Computed values

r²SCAN+rVV10 predicts that CaSr2O3 [Fddd] has a shear modulus of 66 GPa and a Young's modulus of 164 GPa. r²SCAN gives TaTiN [P21/m] a shear modulus of 139 GPa and a Young's modulus of 351 GPa. r²SCAN predicts that Te20O41 [P1] has a shear modulus of 23 GPa and a Young's modulus of 52 GPa. r²SCAN gives WTi4Si5As5 [P4/n] a shear modulus of 107 GPa and a Young's modulus of 257 GPa. r²SCAN gives Pt56IrCo15 [P-31m] a shear modulus of 97 GPa and a Young's modulus of 258 GPa. r²SCAN gives Co9Fe4Mn3 [Pm-3m] a shear modulus of 121 GPa and a Young's modulus of 302 GPa. r²SCAN+D4 gives Li3SbTe3 [P213] a shear modulus of 4 GPa and a Young's modulus of 11 GPa. r²SCAN gives AlGa3O6 [R3] a shear modulus of 116 GPa and a Young's modulus of 299 GPa. r²SCAN+rVV10 gives BiNaTe2 [R-3m] a shear modulus of 19 GPa and a Young's modulus of 48 GPa. r²SCAN+rVV10 gives La3SiTe2 [I4/mmm] a shear modulus of 31 GPa and a Young's modulus of 78 GPa. r²SCAN+rVV10 predicts that GaZn4Li [P21/m] has a shear modulus of 31 GPa and a Young's modulus of 81 GPa. r²SCAN gives Sr(IO3)2 [Pa-3] a shear modulus of 10 GPa and a Young's modulus of 24 GPa. r²SCAN gives Zr2GeAs [Cmcm] a shear modulus of 58 GPa and a Young's modulus of 151 GPa. r²SCAN predicts that Zr21Si6C6N22 [P-3m1] has a shear modulus of 179 GPa and a Young's modulus of 433 GPa. r²SCAN gives Zr3In2C2Bi2 [R-3m] a shear modulus of 17 GPa and a Young's modulus of 47 GPa. r²SCAN+rVV10 predicts that Ac3KGeTe3 [R3m] has a shear modulus of 21 GPa and a Young's modulus of 52 GPa. r²SCAN gives calcium thiosilicate (Ca2SiS4) [P21] a shear modulus of 25 GPa and a Young's modulus of 63 GPa. r²SCAN gives TiGe2O6 [C2/c] a shear modulus of 54 GPa and a Young's modulus of 137 GPa. r²SCAN predicts that ScRu2Si2 [I4/mmm] has a shear modulus of 72 GPa and a Young's modulus of 190 GPa. r²SCAN+U gives VTaO5 [P4/n] a shear modulus of 56 GPa and a Young's modulus of 125 GPa. GGA-PBEsol predicts that Ti16Ge5N12 [P-6m2] has a shear modulus of 131 GPa and a Young's modulus of 328 GPa. r²SCAN+rVV10 gives Ta35AgTe5Se5 [P2] a shear modulus of 26 GPa and a Young's modulus of 72 GPa. r²SCAN predicts that Al4Zn7Cu6Se16 [I-43m] has a shear modulus of 28 GPa and a Young's modulus of 75 GPa. r²SCAN predicts that PtTa [P4/mmm] has a shear modulus of 129 GPa and a Young's modulus of 333 GPa. r²SCAN gives Zr2KO2N [R3m] a shear modulus of 82 GPa and a Young's modulus of 207 GPa. r²SCAN+rVV10 predicts that Zn12Cd4S15 [I-43m] has a shear modulus of 31 GPa and a Young's modulus of 81 GPa. r²SCAN gives RhRuFe6 [Pmma] a shear modulus of 76 GPa and a Young's modulus of 201 GPa. r²SCAN gives CaRh4As2 [P42/mnm] a shear modulus of 61 GPa and a Young's modulus of 163 GPa. r²SCAN gives Pt4U3 [R-3] a shear modulus of 24 GPa and a Young's modulus of 69 GPa. r²SCAN gives Rh2CuAg3O6 [C2/m] a shear modulus of 38 GPa and a Young's modulus of 105 GPa. GGA-PBEsol gives AlZn2CuZr2 [C2/m] a shear modulus of 69 GPa and a Young's modulus of 175 GPa. r²SCAN gives Fe3LaSi2 [P63/mmc] a shear modulus of 69 GPa and a Young's modulus of 171 GPa.